DFT results

Calculations on FePd2Cu2 (C2/m) with r2SCAN meta-GGA yield a μ_0M_s of 0.64 T and a P(EF) of -33 %. With r2SCAN meta-GGA, we obtain for BaRh(PO4)2 (C2/m) a density of states at the Fermi energy of 0.22 per eV per atom.